DFT results

compound & theory & remark & zero-frequency dielectric constant \\
\hline
amorphous Si60Al20B20 oxynitride with 60% N & r2SCAN & a learned potential made the glass & 6.97 \\
amorphous In$_{0.64}$Hf$_{0.19}$Si$_{0.17}$O$_{1.68}$ & r2SCAN & a learned potential made the glass & 15.7 \\
amorphous Nb$_{0.7}$Ti$_{0.16}$Si$_{0.14}$O$_{2.35}$ & r2SCAN & a learned potential made the glass & 19.7 \\
amorphous Si$_{0.8}$Y$_{0.14}$Mg$_{0.06}$O$_x$N$_y$ (N/(N+O) = 0.5) & r2SCAN & a learned potential made the glass & 8.83 \\
amorphous Ta89Hf11 oxide & r2SCAN & a learned potential made the glass & 18.4 \\
amorphous As$_{21}$Ga$_{14}$Ge$_{20}$Se$_{45}$ & r2SCAN & a learned potential made the glass & 14.7 \\
amorphous Zr$_{0.36}$Hf$_{0.35}$Al$_{0.29}$O$_{1.855}$ & r2SCAN & a learned potential made the glass & 18.8 \\
amorphous Zr$_{0.42}$Hf$_{0.32}$Si$_{0.26}$O$_2$ & r2SCAN & a learned potential made the glass & 16.8 \\